Calculated properties

Q: What does rev-vdW-DF2 give for a 3-atom Sn cluster on β-Si3N4(10-10) with 4.5 NH2 and 4.5 NH per nm² (most stable configuration found, no reaction with the surface) (remark: the same calculation in r2SCAN+rVV10 missed its lab check; the program warned about an electronic state)?
A: The binding energy per atom against free atoms (positive if bound) is 2.26 eV.

Q: What does GGA-PBEsol give for a 4-atom Bi cluster on Ru(0001), with a full layer of H in fcc hollows (lowest form found, unreacted with the surface) (remark: the same calculation in r2SCAN+rVV10 missed its lab check)?
A: The binding energy per atom against free atoms (positive if bound) is 3.24 eV and the energy to split into adsorbed clusters of 2 and 2 atoms is -0.40 eV.

Q: What does HSE06+D3(BJ)//r²SCAN+rVV10 give for a cluster of 4 Co atoms on α-cristobalite SiO2(101) with 4.9 surface Cl per nm² (most stable configuration found, no reaction with the surface) (remark: the same calculation in r2SCAN+rVV10 missed its lab check; may include a change of the surface itself; a lower flat form between the capping groups may have been missed; a much lower form may have been missed; rests on an intact structure that is metastable against reacting with the surface; the flat form may be barely stable, or a saddle)?
A: The binding energy per atom against free atoms (positive if bound) is 1.27 eV and the energy to split into adsorbed clusters of 2 and 2 atoms is 1.28 eV.